r2SCAN+rVV10 run on AlN(0001) with θ(NH2) = 0.75 and θ(NH3) = 0.25 per top-layer Al atom, reaction N-H* + HfCp2Cl2 → N-Hf(C5H5)Cl2* + CpH (with that N pulled off the surface, so that the unit has no bond to the surface; HfCp2Cl2 = dichlorobis(cyclopentadienyl)hafnium), cell footprint 1.00 nm² (remark: a product has no bond to the surface, and might desorb; the polar slab has an unscreened field) finished: length of the new Hf-N bond in the product = 1.99 Å
r2SCAN+rVV10 run on a-Si3N4 with 4.3 NH2/nm² and 4.3 NH/nm², reaction N-H* + Hf(MeCp)2Me2 → N-Hf(MeCp)Me2* + MeCpH (Hf(MeCp)2Me2 = dimethylbis(methylcyclopentadienyl)hafnium), cell footprint 2.33 nm² (remark: its edge-sharing tetrahedra may be unusually reactive; one patch of a glass that a learned potential made; the slab has a lower form) finished: length of the new Hf-N bond in the product = 2.05 Å